* B1 MgO, boron–titanium complex (B_Mg–Ti_Mg), in its lowest form at each charge: HSE06 hybrid DFT (remark: an unsure charge correction; not checked against measurements) pressure coefficient of the transition level's height above the valence band (+3/+2) -7 meV/GPa, pressure coefficient of the transition level's depth below the conduction band (+3/+2) 71 meV/GPa
* alpha-quartz O2Si, nitrogen–zirconium complex (N_O–Zr_Si), in its lowest form at each charge: DD-r2SCAN (remark: the pair may not be bound; depends on the cell's size; not checked against measurements) pressure coefficient of the transition level's height above the valence band (+1/0) 100 meV/GPa, pressure coefficient of the transition level's depth below the conduction band (+1/0) 29 meV/GPa